Compound	Space group	Functional	Remark	Result	measured
Co₅Pt₆Ni	Immm	MACE-MPA-0 (machine-learned potential)	-	shear modulus (Hill average) 105.5 GPa; Young's modulus (Hill average) 275.2 GPa; Poisson's ratio (Hill average) 0.303; longitudinal speed of sound in a polycrystal 4.899 km/s; transverse speed of sound in a polycrystal 2.602 km/s; elastic Debye temperature 363.3 K	-
CrTaC₂	P4/mmm	MACE-MPA-0 (machine-learned potential)	-	shear modulus (Hill average) 152.5 GPa; Young's modulus (Hill average) 389.2 GPa; elastic constant C11 497.8 GPa; elastic constant C12 227.2 GPa; elastic constant C13 153.3 GPa; elastic constant C33 549.3 GPa	-
cubic BaF₂	-	PBEsol	-	shear modulus (Hill average) 25.88 GPa; Young's modulus (Hill average) 68.14 GPa; elastic constant C11 96.01 GPa; elastic constant C12 44.76 GPa; elastic constant C44 26.05 GPa; Poisson's ratio (Hill average) 0.316	shear modulus = 25.2 GPa, Young's modulus = 66.8 GPa (298 K, Hill average of single-crystal elastic constants), C11 = 89.1 GPa (300 K), C12 = 41.57 GPa (single crystal, 298 K), C44 = 25.68 GPa (single crystal, 298 K), Poisson's ratio = 0.309 (298 K, Hill average of single-crystal elastic constants)
Hf3RhCu2	P4/mmm	PET-OMAD-S (machine-learned potential)	-	shear modulus (Hill average) 33.84 GPa; Young's modulus (Hill average) 93.92 GPa; elastic constant C11 162.3 GPa; elastic constant C12 137.5 GPa; elastic constant C13 121.9 GPa; elastic constant C33 168.9 GPa	-
Pb₄Zn₃SnSe₄Te₄	C2/m	MACE-MPA-0 (machine-learned potential)	-	shear modulus (Hill average) 16.13 GPa; Young's modulus (Hill average) 40.18 GPa; highest zone-centre vibration of the computed cell 220.1 cm⁻¹; Poisson's ratio (Hill average) 0.245; longitudinal speed of sound in a polycrystal 2.611 km/s; transverse speed of sound in a polycrystal 1.517 km/s	-
Mg₃BN₃	P6₃/m	PET-OMat-S (machine-learned potential)	-	shear modulus (Hill average) 85.98 GPa; Young's modulus (Hill average) 211.2 GPa; elastic constant C11 273.7 GPa; elastic constant C12 57.24 GPa; elastic constant C13 86.34 GPa; elastic constant C33 173.3 GPa	-
Rb₃NbS₂Te₂	Fmm2	PBEsol	-	shear modulus (Hill average) 5.34 GPa; Young's modulus (Hill average) 14.16 GPa; highest zone-centre vibration of the computed cell 441.5 cm⁻¹; Poisson's ratio (Hill average) 0.326; longitudinal speed of sound in a polycrystal 2.358 km/s; transverse speed of sound in a polycrystal 1.199 km/s	-
Sr₂IrIn₂	C2/m	MACE-MPA-0 (machine-learned potential)	-	shear modulus (Hill average) 15.13 GPa; Young's modulus (Hill average) 40.01 GPa; highest zone-centre vibration of the computed cell 143.1 cm⁻¹; Poisson's ratio (Hill average) 0.322; longitudinal speed of sound in a polycrystal 2.929 km/s; transverse speed of sound in a polycrystal 1.499 km/s	-
Rb₂KTa₃O₉	P3m1	r2SCAN	-	shear modulus (Hill average) 43.65 GPa; Young's modulus (Hill average) 118.9 GPa; elastic constant C11 273.1 GPa; elastic constant C12 103.8 GPa; elastic constant C13 66.88 GPa; elastic constant C33 276.0 GPa	-
BaAuZnIn	R3m	PET-MAD-S 1.6 (machine-learned potential)	-	shear modulus (Hill average) 21.15 GPa; Young's modulus (Hill average) 55.44 GPa; elastic constant C11 88.80 GPa; elastic constant C12 43.04 GPa; elastic constant C13 30.11 GPa; elastic constant C33 64.83 GPa	-
Fe6Ge2P	P-62m	MACE-MPA-0 (machine-learned potential)	-	shear modulus (Hill average) 54.05 GPa; Young's modulus (Hill average) 143.8 GPa; elastic constant C11 211.4 GPa; elastic constant C12 109.1 GPa; elastic constant C13 119.5 GPa; elastic constant C33 164.3 GPa	-
TlAsSe₃	P2₁	PET-MAD-S 1.6 (machine-learned potential)	-	shear modulus (Hill average) 5.30 GPa; Young's modulus (Hill average) 14.26 GPa; Poisson's ratio (Hill average) 0.344; longitudinal speed of sound in a polycrystal 1.987 km/s; transverse speed of sound in a polycrystal 0.968 km/s; elastic Debye temperature 103.9 K	-
Re₃PtFe₄	Fmm2	PET-OMat-S (machine-learned potential)	-	shear modulus (Hill average) 144.0 GPa; Young's modulus (Hill average) 365.2 GPa; highest zone-centre vibration of the computed cell 289.7 cm⁻¹; energy of mixing from ReFe and PtFe in the Pmma structure 64.00 meV/atom; Poisson's ratio (Hill average) 0.268; longitudinal speed of sound in a polycrystal 5.328 km/s	-
LaCoPb₂Si	Fmm2	MACE-MPA-0 (machine-learned potential)	-	shear modulus (Hill average) 22.12 GPa; Young's modulus (Hill average) 60.25 GPa; elastic constant C11 100.5 GPa; elastic constant C12 58.96 GPa; elastic constant C13 58.83 GPa; elastic constant C33 98.83 GPa	-
Ti₂WCo	Cmmm	PET-OMat-S (machine-learned potential)	-	shear modulus (Hill average) 60.75 GPa; Young's modulus (Hill average) 163.4 GPa; Poisson's ratio (Hill average) 0.345; longitudinal speed of sound in a polycrystal 5.169 km/s; transverse speed of sound in a polycrystal 2.516 km/s; elastic Debye temperature 344.0 K	-
Li₂Mg₂BiAs	P-4m2	r2SCAN	-	shear modulus (Hill average) 31.59 GPa; Young's modulus (Hill average) 75.62 GPa; energy of mixing from LiMgAs and LiMgBi in the F-43m structure 31.80 meV/atom; Poisson's ratio (Hill average) 0.197; longitudinal speed of sound in a polycrystal 4.451 km/s; transverse speed of sound in a polycrystal 2.735 km/s	-
Ba₄Ir₂O₉	P-3m1	MACE-MPA-0 (machine-learned potential)	-	shear modulus (Hill average) 41.01 GPa; Young's modulus (Hill average) 103.9 GPa; elastic constant C11 141.2 GPa; elastic constant C12 55.21 GPa; elastic constant C13 48.44 GPa; elastic constant C33 96.39 GPa	-
BaMnFeP₂	I-4m2	MACE-MPA-0 (machine-learned potential)	-	shear modulus (Hill average) 47.31 GPa; Young's modulus (Hill average) 119.8 GPa; elastic constant C11 154.0 GPa; elastic constant C12 40.88 GPa; elastic constant C13 67.27 GPa; elastic constant C33 111.9 GPa	-
Ti₂VGe₂	P4/mbm	SevenNet-0 (machine-learned potential)	-	shear modulus (Hill average) 35.76 GPa; Young's modulus (Hill average) 98.07 GPa; elastic constant C11 173.7 GPa; elastic constant C12 127.3 GPa; elastic constant C13 103.9 GPa; elastic constant C33 142.1 GPa	-
Zr2TaMoC4	R3m	SevenNet-l3i5 (machine-learned potential)	-	shear modulus (Hill average) 141.3 GPa; Young's modulus (Hill average) 361.5 GPa; elastic constant C11 458.0 GPa; elastic constant C12 173.3 GPa; elastic constant C13 198.7 GPa; elastic constant C33 396.2 GPa	-
CoAl₃	P4₂/mnm	EAM (force field)	-	shear modulus (Hill average) 74.37 GPa; Young's modulus (Hill average) 193.5 GPa; elastic constant C11 261.4 GPa; elastic constant C12 119.5 GPa; elastic constant C13 118.8 GPa; elastic constant C33 223.1 GPa	-
In6AsP5	P31m	GFN1-xTB (tight binding)	-	shear modulus (Hill average) 22.96 GPa; Young's modulus (Hill average) 61.63 GPa; highest zone-centre vibration of the computed cell 342.0 cm⁻¹; energy of mixing from InP and InAs in the P63mc structure -13.94 meV/atom; Poisson's ratio (Hill average) 0.342; Vickers hardness (empirical estimate) 3.467 GPa	-
Pt₁₂CoNi₂	I4/m	EAM (force field)	-	shear modulus (Hill average) 74.55 GPa; Young's modulus (Hill average) 205.4 GPa; elastic constant C11 362.6 GPa; elastic constant C12 228.1 GPa; elastic constant C13 246.7 GPa; elastic constant C33 348.7 GPa	-
Ni₇Zn₃	C2/m	r2SCAN	doubtful	shear modulus (Hill average) 75.69 GPa; Young's modulus (Hill average) 200.0 GPa; Poisson's ratio (Hill average) 0.321; longitudinal speed of sound in a polycrystal 5.632 km/s; transverse speed of sound in a polycrystal 2.890 km/s; elastic Debye temperature 431.7 K	-